Relaxed structures from a DFT study of these cases:
- interstitial C in TiSi2 (Cmcm)
- interstitial C next to a vacancy of Ti in TiSi2 (Cmcm)
- C on Si's site in TiSi2 (Cmcm)
- interstitial C next to a vacancy of Si in TiSi2 (Cmcm)

They can include metastable forms and reference structures, such as a clean host or a free molecule. Learned potentials proposed many of the starting structures, and made any amorphous part.

A periodic cell (CSi144Ti71), relaxed in r2SCAN:
216
Lattice="-10.5825 0 -10.6963 10.5825 0 -10.6963 10.5825 -13.5139 0" pbc="T T T"
Ti 7.062 -12.122 -18.719
Ti 10.59 -12.122 -18.719
Si 5.294 -10.134 -18.719
Si 8.821 -10.133 -18.719
Si 7.051 -7.553 -18.719
Si 3.492 -7.469 -18.719
Ti 5.258 -5.363 -18.719
Si 3.468 -3.425 -18.719
Si -0.005 -3.339 -18.719
Si -1.759 -0.794 -18.719
Si 1.79 -0.781 -18.719
Si 3.389 -5.868 -16.996
Si 8.827 -12.73 -16.937
Si 12.353 -12.732 -16.93
Si 7.057 -10.137 -16.933
Si 10.584 -10.142 -16.935
Ti 5.297 -8.154 -16.944
Ti 8.821 -8.151 -16.936
Si 7.038 -5.975 -16.937
Si 1.819 -3.422 -16.906
Si 5.287 -3.384 -16.942
Ti 0.022 -1.431 -16.943
Ti 3.54 -1.386 -16.925
Ti 3.529 -12.119 -15.155
Ti 7.06 -12.121 -15.154
Ti 10.586 -12.121 -15.154
Si 1.767 -10.131 -15.155
Si 5.296 -10.126 -15.153
Si 8.822 -10.131 -15.152
Si 0.004 -7.515 -15.161
Si 3.545 -7.482 -15.178
Si 7.056 -7.543 -15.15
Si 10.585 -7.548 -15.151
Ti -1.74 -5.379 -15.198
Ti 5.282 -5.365 -15.157
Ti 8.817 -5.364 -15.153
Si 0.005 -3.385 -15.156
Si 7.051 -3.376 -15.154
Si -5.288 -0.785 -15.156
Si -1.756 -0.795 -15.157
Si 1.771 -0.805 -15.151
Ti 14.113 -12.119 -15.15
Si 12.347 -10.131 -15.149
Ti 1.771 -5.358 -15.12
Si 3.537 -3.356 -15.132
Si 5.295 -0.788 -15.147
Si 5.296 -12.721 -13.373
Si 8.821 -12.727 -13.374
Si 12.348 -12.727 -13.373
Si 15.879 -12.721 -13.368
Si 3.53 -10.137 -13.375
Si 7.056 -10.139 -13.371
Si 10.586 -10.137 -13.368
Si 14.113 -10.137 -13.365
Ti 1.768 -8.147 -13.38
Ti 5.292 -8.148 -13.373
Ti 8.822 -8.15 -13.369
Ti 12.351 -8.147 -13.361
Si -0.006 -5.969 -13.373
Si 3.534 -5.967 -13.361
Si 7.061 -5.961 -13.364
Si 10.577 -5.969 -13.367
Si -1.76 -3.391 -13.38
Si 1.76 -3.37 -13.365
Si 5.295 -3.383 -13.366
Si 8.823 -3.391 -13.361
Ti -3.523 -1.397 -13.376
Ti 0 -1.392 -13.366
Ti 3.533 -1.385 -13.359
Ti 7.059 -1.397 -13.365
Ti 0.004 -12.121 -11.587
Ti 3.53 -12.119 -11.591
Ti 7.059 -12.115 -11.586
Ti 10.582 -12.126 -11.591
Ti 14.111 -12.119 -11.586
Ti 17.643 -12.121 -11.587
Si -1.76 -10.131 -11.589
Si 1.765 -10.131 -11.592
Si 5.29 -10.133 -11.591
Si 8.824 -10.122 -11.586
Si 12.35 -10.131 -11.586
Si 15.878 -10.126 -11.588
Si 7.052 -7.551 -11.591
Si -3.527 -7.543 -11.591
Si 0.003 -7.548 -11.59
Si 3.527 -7.549 -11.59
Si 10.587 -7.515 -11.579
Si 14.127 -7.482 -11.563
Ti -5.301 -5.365 -11.584
Ti -1.765 -5.364 -11.588
Ti 1.759 -5.359 -11.593
Ti 5.286 -5.361 -11.588
Ti 12.353 -5.358 -11.621
Si -7.046 -3.356 -11.609
Si -3.531 -3.376 -11.586
Si -0.004 -3.371 -11.586
Si 3.525 -3.37 -11.586
Si 7.058 -3.383 -11.585
Si 10.587 -3.385 -11.584
Si -8.812 -0.805 -11.59
Si -5.287 -0.788 -11.594
Si -1.765 -0.789 -11.589
Si 1.761 -0.784 -11.586
Si 5.294 -0.785 -11.585
Si 8.827 -0.795 -11.583
Ti 8.842 -5.379 -11.543
Si 1.77 -12.732 -9.81
Si 5.293 -12.733 -9.807
Si 8.819 -12.73 -9.805
Si 12.345 -12.724 -9.804
Si 15.877 -12.72 -9.805
Si 19.41 -12.73 -9.804
Si 0.002 -10.142 -9.806
Si 3.526 -10.145 -9.806
Si 7.052 -10.14 -9.804
Si 10.581 -10.149 -9.804
Si 14.123 -10.143 -9.799
Si 17.639 -10.137 -9.808
Ti -1.762 -8.151 -9.805
Ti 1.762 -8.153 -9.805
Ti 5.287 -8.157 -9.807
Ti 12.363 -8.172 -9.838
Ti 15.879 -8.154 -9.797
Ti 8.823 -8.145 -9.803
Si -3.545 -5.975 -9.804
Si -0.003 -5.972 -9.806
Si 3.522 -5.972 -9.807
Si 7.035 -5.981 -9.816
Si -5.295 -3.384 -9.799
Si -1.769 -3.385 -9.805
Si 1.759 -3.381 -9.805
Si 5.282 -3.377 -9.807
Si 8.795 -3.374 -9.808
Si 12.402 -3.422 -9.834
Ti -7.042 -1.386 -9.816
Ti -3.526 -1.394 -9.808
Ti -0.003 -1.394 -9.804
Ti 3.525 -1.39 -9.805
Ti 7.051 -1.386 -9.808
Ti 10.605 -1.431 -9.798
Si 10.8 -5.99 -9.663
Si 13.971 -5.868 -9.745
Ti 3.53 -12.121 -8.022
Ti 7.053 -12.125 -8.022
Ti 10.581 -12.121 -8.022
Ti 14.114 -12.131 -8.022
Si 1.765 -10.135 -8.022
Si 5.292 -10.134 -8.022
Si 8.814 -10.137 -8.022
Si 12.354 -10.146 -8.022
Si 10.619 -7.834 -8.022
Si -0.001 -7.546 -8.022
Si 3.525 -7.545 -8.022
Si 7.036 -7.54 -8.022
Ti -1.773 -5.363 -8.022
Ti 1.763 -5.361 -8.022
Ti 5.288 -5.355 -8.022
Ti 8.712 -5.347 -8.022
C 10.861 -5.158 -8.022
Si -3.542 -3.378 -8.022
Si -0.007 -3.375 -8.022
Si 3.52 -3.367 -8.022
Si 7.03 -3.352 -8.022
Si -5.29 -0.801 -8.022
Si -1.766 -0.792 -8.022
Si 1.761 -0.788 -8.022
Si 5.29 -0.781 -8.022
Si 10.8 -5.99 -6.382
Si 5.293 -12.733 -6.238
Si 8.819 -12.73 -6.24
Si 12.345 -12.724 -6.24
Si 15.877 -12.72 -6.24
Si 3.526 -10.145 -6.238
Si 7.052 -10.14 -6.241
Si 10.581 -10.149 -6.24
Si 14.123 -10.143 -6.246
Ti 1.762 -8.153 -6.239
Ti 5.287 -8.157 -6.237
Ti 12.363 -8.172 -6.206
Ti 8.823 -8.145 -6.242
Si -0.003 -5.972 -6.238
Si 3.522 -5.972 -6.238
Si 7.035 -5.981 -6.228
Si -1.769 -3.385 -6.24
Si 1.759 -3.381 -6.24
Si 5.282 -3.377 -6.237
Si 8.795 -3.374 -6.236
Ti -3.526 -1.394 -6.236
Ti -0.003 -1.394 -6.241
Ti 3.525 -1.39 -6.239
Ti 7.051 -1.386 -6.237
Ti 7.059 -12.115 -4.458
Ti 10.582 -12.126 -4.453
Si 5.29 -10.133 -4.454
Si 8.824 -10.122 -4.459
Si 7.052 -7.551 -4.454
Si 3.527 -7.549 -4.455
Ti 1.759 -5.359 -4.452
Ti 5.286 -5.361 -4.456
Si -0.004 -3.371 -4.459
Si 3.525 -3.37 -4.459
Si 7.058 -3.383 -4.459
Si -1.765 -0.789 -4.455
Si 1.761 -0.784 -4.459
Si 8.821 -12.727 -2.671
Si 12.348 -12.727 -2.672
Si 7.056 -10.139 -2.673
Si 10.586 -10.137 -2.676
Ti 5.292 -8.148 -2.672
Ti 8.822 -8.15 -2.676
Si 3.534 -5.967 -2.683
Si 7.061 -5.961 -2.68
Si 1.76 -3.37 -2.679
Si 5.295 -3.383 -2.679
Ti 0 -1.392 -2.679
Ti 3.533 -1.385 -2.685

A periodic cell (CSi143Ti72), relaxed in r2SCAN:
216
Lattice="-10.5825 0 -10.6963 10.5825 0 -10.6963 10.5825 -13.5139 0" pbc="T T T"
Si 1.764 -3.39 -20.478
Ti 7.053 -12.118 -18.719
Ti 10.579 -12.12 -18.719
Si 8.808 -10.118 -18.719
Si 3.528 -7.553 -18.719
Si 7.053 -7.543 -18.719
Ti 1.764 -5.401 -18.719
Ti 5.288 -5.36 -18.719
Si 0.015 -3.388 -18.719
Si 3.512 -3.388 -18.719
Si -1.772 -0.792 -18.719
C 1.764 -0.331 -18.719
Si 12.346 -12.806 -17.033
Si 1.764 -3.39 -16.96
Ti 0.049 -1.382 -17.021
Ti 3.478 -1.382 -17.021
Si 8.82 -12.722 -16.945
Si 7.05 -10.14 -16.933
Si 10.577 -10.137 -16.946
Ti 5.29 -8.154 -16.934
Ti 8.816 -8.149 -16.935
Si 3.528 -5.975 -16.935
Si 7.052 -5.966 -16.935
Si -1.756 -3.374 -16.943
Si 5.284 -3.374 -16.943
Ti 7.054 -12.124 -15.152
Ti 10.594 -12.128 -15.189
Ti 14.099 -12.128 -15.189
Si 8.82 -10.136 -15.158
Si 12.346 -10.138 -15.168
Si 0.001 -7.548 -15.15
Si 3.527 -7.548 -15.15
Si 7.053 -7.543 -15.152
Si 10.583 -7.543 -15.155
Ti -1.762 -5.357 -15.155
Ti 1.764 -5.356 -15.16
Ti 5.289 -5.357 -15.155
Ti 8.819 -5.36 -15.151
Si -3.527 -3.37 -15.154
Si 0.003 -3.364 -15.172
Si 3.525 -3.364 -15.172
Si 7.055 -3.37 -15.154
Si -1.745 -0.796 -15.176
Si 1.764 -0.803 -15.191
Si 5.273 -0.796 -15.176
Ti 3.524 -12.123 -15.142
Si 1.764 -10.135 -15.146
Si 5.288 -10.135 -15.148
Si -5.294 -0.786 -15.146
Si 5.283 -12.732 -13.355
Si 8.827 -12.732 -13.386
Si 12.346 -12.73 -13.4
Si 15.866 -12.732 -13.386
Si 0.003 -10.147 -13.359
Si 3.525 -10.147 -13.359
Si 7.055 -10.145 -13.37
Si 10.585 -10.147 -13.382
Si 14.107 -10.147 -13.382
Ti 1.764 -8.157 -13.364
Ti 5.29 -8.155 -13.367
Ti 8.82 -8.155 -13.373
Ti 12.346 -8.157 -13.377
Si 0.001 -5.968 -13.373
Si 3.526 -5.968 -13.373
Si 7.055 -5.966 -13.37
Si 10.584 -5.968 -13.368
Si -5.293 -3.379 -13.366
Si -1.762 -3.379 -13.375
Si 1.764 -3.381 -13.379
Si 5.289 -3.379 -13.375
Si 8.821 -3.379 -13.366
Ti -3.528 -1.39 -13.37
Ti 0.004 -1.394 -13.387
Ti 3.523 -1.394 -13.387
Ti 7.055 -1.39 -13.37
Ti 0.011 -12.128 -11.552
Ti 3.516 -12.128 -11.552
Ti 7.056 -12.124 -11.589
Ti 10.586 -12.123 -11.599
Ti 14.106 -12.123 -11.599
Ti 17.636 -12.124 -11.589
Si -1.763 -10.136 -11.583
Si 1.764 -10.138 -11.573
Si 5.29 -10.136 -11.583
Si 8.822 -10.135 -11.593
Si 12.346 -10.135 -11.595
Si 15.871 -10.135 -11.593
Si -3.53 -7.543 -11.589
Si 0 -7.543 -11.586
Si 3.527 -7.543 -11.586
Si 7.057 -7.543 -11.589
Si 10.583 -7.548 -11.591
Si 14.109 -7.548 -11.591
Ti -5.293 -5.357 -11.585
Ti -1.764 -5.36 -11.59
Ti 1.764 -5.36 -11.59
Ti 5.291 -5.36 -11.59
Ti 8.821 -5.357 -11.585
Ti 12.346 -5.356 -11.581
Si -7.058 -3.364 -11.569
Si -3.528 -3.37 -11.587
Si 0.001 -3.37 -11.594
Si 3.526 -3.37 -11.594
Si 7.055 -3.37 -11.587
Si 10.585 -3.364 -11.569
Si -5.31 -0.796 -11.565
Si -1.761 -0.786 -11.594
Si 1.764 -0.783 -11.6
Si 5.288 -0.786 -11.594
Si 8.837 -0.796 -11.565
Si -8.819 -0.803 -11.549
Si 5.29 -12.722 -9.796
Si 8.822 -12.726 -9.809
Si 12.346 -12.727 -9.81
Si 15.871 -12.726 -9.809
Si 19.402 -12.722 -9.796
Si -0.006 -10.137 -9.795
Si 3.533 -10.137 -9.795
Si 7.06 -10.14 -9.808
Si 10.584 -10.145 -9.809
Si 14.108 -10.145 -9.809
Si 17.632 -10.14 -9.808
Ti 1.764 -8.15 -9.801
Ti 8.82 -8.154 -9.807
Ti 12.346 -8.158 -9.809
Ti 15.872 -8.154 -9.807
Ti -1.767 -8.149 -9.806
Ti 5.294 -8.149 -9.806
Si -3.53 -5.966 -9.805
Si 0 -5.965 -9.805
Si 3.528 -5.965 -9.805
Si 7.058 -5.966 -9.805
Si 10.582 -5.975 -9.805
Si 14.111 -5.975 -9.805
Si -5.299 -3.374 -9.798
Si -1.763 -3.381 -9.806
Si 1.764 -3.381 -9.808
Si 5.291 -3.381 -9.806
Si 8.826 -3.374 -9.798
Ti -3.527 -1.394 -9.805
Ti 0.001 -1.393 -9.809
Ti 3.526 -1.393 -9.809
Ti 7.055 -1.394 -9.805
Si 1.764 -12.806 -9.708
Ti -7.104 -1.382 -9.72
Ti 10.632 -1.382 -9.72
Ti 3.531 -12.12 -8.022
Ti 7.057 -12.118 -8.022
Ti 10.584 -12.121 -8.022
Ti 14.109 -12.121 -8.022
Si 1.764 -10.137 -8.022
Si 5.302 -10.118 -8.022
Si 8.822 -10.132 -8.022
Si 12.346 -10.134 -8.022
Si 15.87 -10.132 -8.022
Si 10.582 -7.553 -8.022
Si -0.002 -7.541 -8.022
Si 3.53 -7.541 -8.022
Si 7.057 -7.543 -8.022
Ti -1.765 -5.36 -8.022
Ti 1.764 -5.359 -8.022
Ti 5.292 -5.36 -8.022
Ti 8.822 -5.36 -8.022
Si -3.527 -3.372 -8.022
Si 0 -3.371 -8.022
Si 3.527 -3.371 -8.022
Si 7.054 -3.372 -8.022
Si -5.283 -0.792 -8.022
Si -1.76 -0.786 -8.022
Si 1.764 -0.786 -8.022
Si 5.287 -0.786 -8.022
Si 5.29 -12.722 -6.249
Si 8.822 -12.726 -6.236
Si 12.346 -12.727 -6.234
Si 15.871 -12.726 -6.236
Si 3.533 -10.137 -6.25
Si 7.06 -10.14 -6.236
Si 10.584 -10.145 -6.235
Si 14.108 -10.145 -6.235
Ti 1.764 -8.15 -6.244
Ti 8.82 -8.154 -6.237
Ti 12.346 -8.158 -6.236
Ti 5.294 -8.149 -6.238
Si 0 -5.965 -6.239
Si 3.528 -5.965 -6.239
Si 7.058 -5.966 -6.239
Si 10.582 -5.975 -6.239
Si -1.763 -3.381 -6.238
Si 1.764 -3.381 -6.237
Si 5.291 -3.381 -6.238
Ti -3.527 -1.394 -6.239
Ti 0.001 -1.393 -6.235
Ti 3.526 -1.393 -6.235
Ti 7.055 -1.394 -6.239
Ti 7.056 -12.124 -4.456
Si 5.29 -10.136 -4.461
Si 8.822 -10.135 -4.452
Si 3.527 -7.543 -4.458
Si 7.057 -7.543 -4.456
Ti 1.764 -5.36 -4.454
Ti 5.291 -5.36 -4.455
Si 0.001 -3.37 -4.451
Si 3.526 -3.37 -4.451
Si -1.761 -0.786 -4.45
Ti 10.586 -12.123 -4.445
Si 1.764 -0.783 -4.445
Si 8.827 -12.732 -2.659
Si 7.055 -10.145 -2.674
Ti 5.29 -8.155 -2.677
Ti 8.82 -8.155 -2.671
Si 3.526 -5.968 -2.672
Si 7.055 -5.966 -2.674
Si 1.764 -3.381 -2.666
Ti 0.004 -1.394 -2.658
Ti 3.523 -1.394 -2.658
Si 12.346 -12.73 -2.644

A periodic cell (CSi143Ti72), relaxed in r2SCAN:
216
Lattice="-10.5825 0 -10.6963 10.5825 0 -10.6963 10.5825 -13.5139 0" pbc="T T T"
Si 1.778 -3.382 -20.484
Ti 7.054 -12.121 -18.719
Ti 10.587 -12.123 -18.719
Si 8.817 -10.131 -18.719
Si 3.523 -7.545 -18.719
Si 7.055 -7.547 -18.719
Ti 1.821 -5.329 -18.719
Ti 5.235 -5.333 -18.719
Si 0.036 -3.372 -18.719
C 3.914 -3.448 -18.719
Si -1.767 -0.789 -18.719
Si 1.75 -0.798 -18.719
Si 5.18 -3.373 -17.074
Si 1.778 -3.382 -16.954
Ti 3.529 -1.422 -16.997
Si 8.819 -12.729 -16.934
Si 12.352 -12.733 -16.936
Si 7.055 -10.142 -16.936
Si 10.582 -10.141 -16.936
Ti 5.291 -8.153 -16.938
Ti 8.816 -8.151 -16.936
Si 3.523 -5.991 -16.922
Si 7.041 -5.96 -16.946
Ti -0.004 -1.395 -16.936
Ti 7.054 -12.12 -15.15
Ti 10.583 -12.119 -15.153
Ti 14.11 -12.112 -15.152
Si 1.763 -10.133 -15.15
Si 5.291 -10.132 -15.152
Si 8.819 -10.13 -15.152
Si 12.346 -10.13 -15.154
Si 0 -7.537 -15.156
Si 7.05 -7.536 -15.157
Si 10.58 -7.544 -15.152
Ti -1.763 -5.361 -15.153
Ti 1.768 -5.365 -15.155
Ti 5.282 -5.355 -15.172
Ti 8.816 -5.364 -15.157
Si 0.017 -3.375 -15.17
Si 3.535 -3.37 -15.19
Si 7.035 -3.374 -15.177
Si -1.766 -0.792 -15.151
Si 1.772 -0.799 -15.165
Si 5.275 -0.797 -15.173
Ti 3.527 -12.12 -15.149
Si 3.528 -7.555 -15.148
Si -3.527 -3.372 -15.149
Si -5.294 -0.791 -15.15
Si 5.289 -12.737 -13.364
Si 8.819 -12.729 -13.369
Si 12.348 -12.734 -13.376
Si 15.872 -12.737 -13.377
Si 3.528 -10.139 -13.369
Si 7.055 -10.138 -13.37
Si 10.582 -10.139 -13.371
Si 14.11 -10.139 -13.372
Ti 1.762 -8.149 -13.371
Ti 5.294 -8.149 -13.371
Ti 8.819 -8.149 -13.371
Ti 12.344 -8.149 -13.37
Si -0.001 -5.965 -13.37
Si 3.531 -5.968 -13.374
Si 7.052 -5.962 -13.374
Si 10.581 -5.965 -13.371
Si -5.296 -3.382 -13.351
Si -1.775 -3.382 -13.36
Si 1.766 -3.385 -13.378
Si 5.287 -3.382 -13.389
Si 8.808 -3.382 -13.381
Ti -3.533 -1.394 -13.364
Ti 0.001 -1.397 -13.372
Ti 3.526 -1.398 -13.382
Ti 7.05 -1.394 -13.377
Ti 0 -12.119 -11.588
Ti 3.528 -12.112 -11.589
Ti 7.053 -12.119 -11.587
Ti 10.582 -12.12 -11.589
Ti 14.109 -12.12 -11.592
Ti 17.637 -12.12 -11.591
Si -1.764 -10.13 -11.588
Si 1.763 -10.13 -11.587
Si 5.292 -10.127 -11.588
Si 8.819 -10.129 -11.588
Si 12.346 -10.133 -11.59
Si 15.874 -10.132 -11.588
Si 14.11 -7.555 -11.593
Si -3.532 -7.536 -11.584
Si -0.002 -7.544 -11.588
Si 3.528 -7.543 -11.589
Si 7.056 -7.54 -11.589
Si 10.582 -7.537 -11.585
Ti -5.301 -5.355 -11.569
Ti -1.767 -5.364 -11.583
Ti 1.765 -5.363 -11.589
Ti 5.291 -5.36 -11.593
Ti 8.819 -5.361 -11.588
Ti 12.35 -5.365 -11.586
Si -7.047 -3.37 -11.55
Si -3.547 -3.374 -11.564
Si 0.003 -3.376 -11.593
Si 3.529 -3.374 -11.596
Si 7.056 -3.372 -11.592
Si 10.599 -3.375 -11.57
Si -8.811 -0.799 -11.576
Si -5.307 -0.797 -11.568
Si -1.767 -0.793 -11.586
Si 1.764 -0.791 -11.591
Si 5.289 -0.791 -11.591
Si 8.817 -0.792 -11.59
Si 1.77 -12.733 -9.805
Si 5.289 -12.709 -9.811
Si 8.817 -12.729 -9.804
Si 12.346 -12.728 -9.807
Si 15.873 -12.728 -9.807
Si 19.402 -12.729 -9.807
Si -0.001 -10.141 -9.805
Si 3.527 -10.136 -9.805
Si 7.056 -10.136 -9.806
Si 10.582 -10.141 -9.806
Si 14.109 -10.142 -9.805
Si 17.637 -10.142 -9.805
Ti -1.766 -8.151 -9.805
Ti 12.345 -8.154 -9.805
Ti 15.873 -8.153 -9.803
Ti 1.763 -8.149 -9.806
Ti 5.294 -8.147 -9.806
Ti 8.823 -8.148 -9.803
Si -3.541 -5.96 -9.794
Si 0 -5.969 -9.806
Si 3.529 -5.967 -9.806
Si 7.06 -5.964 -9.806
Si 10.6 -5.959 -9.796
Si 14.105 -5.991 -9.819
Si -1.767 -3.384 -9.807
Si 1.764 -3.384 -9.807
Si 5.291 -3.383 -9.807
Si 8.821 -3.383 -9.806
Ti -3.538 -1.402 -9.796
Ti -0.001 -1.396 -9.806
Ti 3.527 -1.396 -9.807
Ti 7.054 -1.395 -9.806
Ti 10.579 -1.395 -9.804
Si -5.403 -3.373 -9.667
Ti -7.053 -1.422 -9.744
Ti 3.529 -12.112 -8.022
Ti 7.056 -12.116 -8.022
Ti 10.58 -12.121 -8.022
Ti 14.109 -12.123 -8.022
Si 1.764 -10.13 -8.022
Si 5.292 -10.125 -8.022
Si 8.821 -10.128 -8.022
Si 12.346 -10.133 -8.022
Si 15.872 -10.134 -8.022
Si -0.001 -7.546 -8.022
Si 3.528 -7.543 -8.022
Si 7.058 -7.54 -8.022
Si 10.587 -7.545 -8.022
Ti -1.762 -5.367 -8.022
Ti 1.765 -5.363 -8.022
Ti 5.294 -5.361 -8.022
Ti 8.832 -5.359 -8.022
Si -3.5 -3.38 -8.022
Si 0.001 -3.376 -8.022
Si 3.528 -3.375 -8.022
Si 7.06 -3.374 -8.022
Si -5.269 -0.752 -8.022
Si -1.766 -0.791 -8.022
Si 1.763 -0.79 -8.022
Si 5.29 -0.789 -8.022
Si 5.289 -12.709 -6.233
Si 8.817 -12.729 -6.241
Si 12.346 -12.728 -6.238
Si 15.873 -12.728 -6.237
Si 3.527 -10.136 -6.24
Si 7.056 -10.136 -6.239
Si 10.582 -10.141 -6.239
Si 14.109 -10.142 -6.24
Ti 12.345 -8.154 -6.24
Ti 1.763 -8.149 -6.239
Ti 5.294 -8.147 -6.239
Ti 8.823 -8.148 -6.241
Si 0 -5.969 -6.239
Si 3.529 -5.967 -6.239
Si 7.06 -5.964 -6.239
Si 10.6 -5.959 -6.248
Si -1.767 -3.384 -6.238
Si 1.764 -3.384 -6.238
Si 5.291 -3.383 -6.237
Si 8.821 -3.383 -6.239
Ti -3.538 -1.402 -6.248
Ti -0.001 -1.396 -6.239
Ti 3.527 -1.396 -6.237
Ti 7.054 -1.395 -6.239
Ti 7.053 -12.119 -4.457
Ti 10.582 -12.12 -4.455
Si 5.292 -10.127 -4.456
Si 8.819 -10.129 -4.456
Si 3.528 -7.543 -4.455
Si 7.056 -7.54 -4.456
Ti 1.765 -5.363 -4.455
Ti 5.291 -5.36 -4.452
Si 0.003 -3.376 -4.451
Si -1.767 -0.793 -4.459
Si 1.764 -0.791 -4.454
Si 3.529 -3.374 -4.449
Si 8.819 -12.729 -2.675
Si 12.348 -12.734 -2.669
Si 7.055 -10.138 -2.674
Si 10.582 -10.139 -2.673
Ti 5.294 -8.149 -2.673
Ti 8.819 -8.149 -2.674
Si 3.531 -5.968 -2.67
Si 7.052 -5.962 -2.67
Si 1.766 -3.385 -2.667
Ti 0.001 -1.397 -2.673
Ti 3.526 -1.398 -2.663
